DFT results

tetragonal CuGeP$_{2}$ (I$\bar{4}$2d) by DFT-PBEsol (remark: without LO-TO splitting) => highest phonon wavenumber at q = 0 (without LO–TO splitting) 357 1/cm
AlB2-type YB$_{2}$ (10$\bar{1}$1) surface, 6.8 Å thin film by HSE12 => theoretical E$_{gap}$ 0.0 eV [experiment: bulk YB2 (P6/mmm): band gap = 0 eV (metallic, no gap)]
tetragonal Nb$_{3}$VRu$_{4}$ (P4/mmm), v$_\text{Nb}^{0}$ defect (12-fold site), 32-atom cell, chemical potentials of the pure elements by DFT-r2SCAN => ΔE$_{f}$ 2.0 eV
rhombohedral Ga$_{2}$AlB$_{2}$As$_{5}$ (11$\bar{2}$0) surface (R3m), 7.5 Å thin film by HSEsol => theoretical E$_{gap}$ 1.4 eV
orthorhombic Y$_{6}$Ru$_{5}$Ag (001) surface (Immm), 14.3 Å thin film by r2SCAN+D3(BJ)+SOC (remark: doubtful: it includes the strain energy of another functional's geometry) => surface energy γ 2.0 J/m²
Lu6In2S7O5 (P1) by DFT-PBEsol => enthalpy of formation -2.1 eV per atom
beta-PbO$_{2}$ (001) surface (P4$_{2}$/mnm), 8.5 Å thin film by SCAN => conduction band minimum below the vacuum level 6.7 eV
tetragonal IrPtSi (P4/nmm) by DFT-r2SCAN => a 3.863 Å, unit cell dimension c 6.028 Å, density 15.34 g/cm³, mean nearest-neighbor separation 2.310 Å, average distance from Ir to its 12 nearest neighbors 2.721 Å